Calculated properties

orthorhombic Mo₂Ru₃Al₂Rh (No. 38); PET-OMat-S (machine-learned potential); heat of formation -0.2 eV per atom
MgYAlGe2 (P3m1); DFT (r2SCAN); heat of formation -0.6 eV per atom
orthorhombic FrRb₃I₄ (No. 65); r2SCAN+D3(BJ)-ATM; heat of formation -1.9 eV per atom
trigonal Ta₂Ti₄C₃N₃ (No. 156); hybrid DFT (HSE06); heat of formation -1.2 eV per atom
triclinic CsRbSb₂STe₃ (No. 1); DFT (r2SCAN); heat of formation -0.7 eV per atom
PdInAu2Sn2 (R3m); AM05 (remark: doubtful: it includes the strain energy of another functional's geometry); heat of formation -0.2 eV per atom
LiCuSc2Se4 (I-42m); DFT (r2SCAN); heat of formation -1.4 eV per atom
trigonal CoPdAg₂In (No. 156); PET-OMat-S (machine-learned potential); heat of formation 0.1 eV per atom
orthorhombic Co₉AlGa₂ (No. 71); SevenNet-0 (machine-learned potential); heat of formation -0.2 eV per atom
tetragonal Pb₇SnS₈ (No. 123); PET-OMat-S (machine-learned potential); heat of formation -0.5 eV per atom
Ti4NiPd (Cmmm); PET-OMat-S (machine-learned potential); heat of formation -0.4 eV per atom
monoclinic PbZnSe₂ (No. 8); BEEF-vdW; heat of formation -0.5 eV per atom
tetragonal NbNi₂Si₂ (No. 139); hybrid DFT (HSE06); heat of formation -0.6 eV per atom
rhombohedral Ga₅N₄P (No. 160); r2SCAN+SOC; heat of formation -0.4 eV per atom
orthorhombic Cs₂Li₂HfSe₄ (No. 21); vdW-DF2; heat of formation -1.5 eV per atom
SrCaSn2O6 (Imm2); DFT (r2SCAN); heat of formation -2.5 eV per atom
CrMn2Ga (Fm-3m); DFT-PBEsol (remark: doubtful); heat of formation -0.1 eV per atom
orthorhombic InAl₂B₂As₅ (No. 44); r2SCAN+SOC; heat of formation -0.2 eV per atom
orthorhombic SrCaPdGa (No. 38); SCAN (remark: doubtful: it includes the strain energy of another functional's geometry); heat of formation -0.6 eV per atom
orthorhombic ordered BeSe₀.₅S₀.₅ (No. 74); DFT (r2SCAN) (remark: doubtful: it includes the strain energy of another functional's geometry); heat of formation -0.9 eV per atom
Ru4Zn3NiP4 (P-43m); DFT-PBEsol; heat of formation -0.2 eV per atom
rhombohedral RbK₂Ag₃Sb₂ (No. 166); WC (remark: doubtful: it includes the strain energy of another functional's geometry); heat of formation -0.3 eV per atom
YAgZrS4 (Imma); DFT (r2SCAN); heat of formation -1.7 eV per atom
tetragonal ordered Ta₁.₇₅Nb₀.₂₅Pt (No. 107); r2SCAN+SOC; heat of formation -0.5 eV per atom
Cd4S3Te (P-4m2); PBEsol+D3; heat of formation -0.6 eV per atom
tetragonal Ni₂AuCd (No. 123); DFT (r2SCAN); heat of formation 0.1 eV per atom
rhombohedral CsRb₂WO₃F₃ (No. 146); DFT-PBEsol; heat of formation -2.6 eV per atom
trigonal Zr₂Cu₄ZnAl (No. 164); BEEF-vdW; heat of formation -0.3 eV per atom
orthorhombic Cd₃ZnSTe₃ (No. 38); DFT (r2SCAN); heat of formation -0.6 eV per atom
tetragonal Zn₄CdS₃Se₂ (No. 107); DFT (r2SCAN); heat of formation -0.6 eV per atom
cubic Sr₃AlO (No. 221); DFT-PBEsol; heat of formation -1.2 eV per atom
Zn2As3Br (C2/c); PET-MAD-S 1.6+D3(BJ) (machine-learned potential); heat of formation -0.4 eV per atom